rev-vdW-DF2 predicts that an ordered monolayer of the thiol C11H24S (R-SH → RS* + ½ H2, R = undecyl) on bare Au(111) surface (4.58 molecules per nm², 1 per cell) (remark: this kind of calculation missed its lab check; without the metal adatoms that real thiolates bind; such tilts were far too large; without the herringbone reconstruction) has a polar angle of the tail axis measured from the substrate normal of 38 °.
scalar-relativistic MP2 gives a single gas-phase pair of neutral B and Cu atoms (lowest electronic state found, relative to the separate atoms) (remark: not checked against measurements) an energy relative to the separated atoms at R = 0.8 Å of 53.41 eV, an energy relative to the separated atoms at R = 0.9 Å of 31.58 eV, an energy relative to the separated atoms at R = 1 Å of 18.88 eV, an energy relative to the separated atoms at R = 1.1 Å of 10.98 eV, an energy relative to the separated atoms at R = 1.2 Å of 5.668 eV and an energy relative to the separated atoms at R = 1.3 Å of 2.178 eV.
r2SCAN+rVV10 gives a full inhibitor layer of FC6H4NH2 (bound by FC6H4NH2 + OH* → C6H5NF* + H2O) on a-SiO2 with an OH site density of 4.1 sites/nm² (1.45 nm² cell, 3.4 molecules per nm²) (remark: one patch of a glass that a learned potential made; the full layer is unfavourable at 200 °C and 100 Pa; the slab has a lower form; this layer may not form) a highest occupied level of the slab relative to vacuum of -5.61 eV and an E_CBM − E_vac of the slab of -2.25 eV.
r2SCAN gives an O atom (bonded to 2 Ga and 2 Zn; 2.68 Å from the defect) at an O vacancy holding one H (charge +1; as H on metal; the missing O was bonded to 2 Ga and 1 Zn; nearest metals Zn at 2.2 Å, Ga at 2.2 Å, Ga at 2.4 Å, Zn at 2.8 Å and Ga at 3.2 Å) in InGaZnO4 in the amorphous state (remark: such values missed their lab check; a learned potential made the glass) an oxygen-17 quadrupolar coupling C_Q of -2.92 MHz and an EFG asymmetry parameter η of 0.56.
PBEsol at r2SCAN's lattice predicts that the point defect N(i) in baddeleyite-type HfO2 (charge +1, C1 symmetry, local vibrational mode: the only one) (remark: its lab check passed, but had no case like this) has a vibrational frequency in the harmonic approximation of 865 1/cm.
r2SCAN ΔSCF predicts that the (F(i)–As(N)) defect complex in hexagonal GaN (charge -1, atom: Ga with 1 F at 1.87 Å, 3 N at 2.00 to 2.02 Å and 1 As at 2.24 Å, 1.9 Å from the defect) (remark: such values missed their lab check, which had only other elements) has a Ga 2p core-level binding energy shift from the defect-free crystal of -0.73 eV, an initial-state component of the gallium 2p XPS chemical shift, referenced to the defect-free host of -0.63 eV and a ΔEB(Ga 2p) due to final-state effects (vs. the pristine host) of -0.10 eV.
r2SCAN+rVV10 predicts that HfO2 in the polar orthorhombic Pca2_1 structure with Gd replacing 6.25% and Ti replacing 3.12% of the cations, charge-balanced by vacancies on 1.56% of the O sites (stress-free, one quasi-random Hf29Gd2TiO63 cell) has a volume per cation of 33.52 Å³ and an average polar distortion amplitude per anion, measured from the fluorite positions of 0.264 Å.
r2SCAN+rVV10 gives the etch step (*Ge)3GeCl + MeOH(g) → (*Ge)3Ge(OCH3) + HCl(g) (MeOH replacing Cl) on Ge(111), with one Cl on each top Ge atom (1.25 nm² cell) a transition-state shift in the cell's outward dipole moment, referenced to the surface before the step of 0.27 e Å, a Hirshfeld charge of the reacting Ge in the TS of 0.17 e, a Hirshfeld charge of the reacting Cl in the TS of -0.21 e, a Hirshfeld charge of the reacting O in the TS of -0.12 e, a Hirshfeld charge of the reacting H in the TS of 0.10 e and a dipole moment change Δμz per cell (z pointing out of the surface, after minus before the step, any volatile product removed) of 0.17 e Å.
ωB97M-V/SMD//B3LYP-D4 predicts that hydrolytic Si–F bond cleavage by aqueous acid (H3O⁺) in the SiH2(SiH3)–F cluster model of halogen-etched Si (3 further explicit waters, etchant at 1 mol/L, associative path) (remark: this method missed its lab check; no saddle was found, so a constrained structure stands in for it; probably too high, as the hydronium must stay beside the bond) has a ΔE_elec of TS1 (Si-O formation) vs. separated reactants of -3.9 kJ mol⁻¹.
B2GP-PLYP-D3(BJ)//ωB97X-D3(BJ) predicts that the gas-phase dissociation PtBr4 → PtBr3 + Br (remark: not checked against measurements; a ground state's spin is unsure) has an energy required to break the bond at T = 0 K of 1.75 eV.
HSE06 on r2SCAN geometries gives an In atom (bonded to 6 O and 1 H; to 6 O without the defect; 2.30 Å from the defect) at an O vacancy holding two H (charge 0; as two H on metals; the missing O was bonded to 4 In; nearest metals In at 2.1 Å, In at 2.2 Å, In at 2.6 Å, In at 2.6 Å and In at 3.5 Å) in amorphous indium-gallium oxide (2:1 In:Ga) (remark: such values missed their lab check, which had only other elements; a learned potential made the glass) a ¹¹⁵In quadrupole coupling C_Q (eQV_zz/h) of -280 MHz.
rev-vdW-DF2 predicts that the reaction Ti(N(CH3)2)(NH2)* → Ti(N(CH3)2)* + NH2* on N/Ti-terminated TiN(100) (remark: this method puts whole depositions too far uphill) has a surface reaction energy ΔE, each adsorbate in its own cell of 1.95 eV.
LAK predicts that Y-for-Zr substitution in a monoclinic ZrO2(010) stack with TiN(001) electrodes on both sides and 5.5 extra O per nm² (2.9 Å from the electrode's outer plane at interface 1, at a site bonded to 7 O, 9.2×10¹³ per cm²) (remark: one site in one model; not checked against measurements) has a formation energy at the electrode's Fermi level (against hcp Y and hcp Zr) of -0.08 eV.
RPBE gives Cl-for-Cu substitution at the (112)[1-10] symmetric tilt grain boundary in the θ phase CuAl2 (one solute atom per 0.83 nm²) (remark: not checked against measurements; the fracture surfaces are metastable) a Rice-Wang ΔW_sep per solute, most favorable free-surface site on either side of the fracture (< 0 embrittling) of -3.04 eV.
r2SCAN+rVV10 predicts that an MFM capacitor at 0 V (ferroelectric: Pca21 ZrO2 (001), both electrodes: Si-terminated CoSi2 (001)) (8 cation planes thick, fluorite-type CoSi2 strained to fit the film, abrupt single-domain model, polarization counted from cubic fluorite) (remark: the same calculation in HSE06 missed its lab check) has an electron Schottky barrier height with polarization pointing away from the interface of 1.39 eV, a Φn (P pointing toward the interface) of 1.36 eV, a hole barrier Φh at the interface with negative bound polarization charge of 2.99 eV and a hole barrier Φh at the interface with positive bound polarization charge of 3.02 eV.
r2SCAN+rVV10 predicts that the reaction Ge2H6(g) → GeH3* + GeH3* (dissociative adsorption) at the two atoms of one dimer (bare Si and bare Si) on otherwise H-covered Si(001)-2×1, with one Ga atom just under the site (2.36 nm² cell) has a TS bond distance Ge-Si, shorter of the two bonds formed in the reaction of 2.64 Å, a TS bond distance Ge-Si, longer of the two bonds formed in the reaction of 3.01 Å, a transition-state interatomic distance of the Ge–Ge bond broken in the reaction of 2.56 Å and a lower-bound estimate of the transition structure's imaginary frequency of 183 1/cm.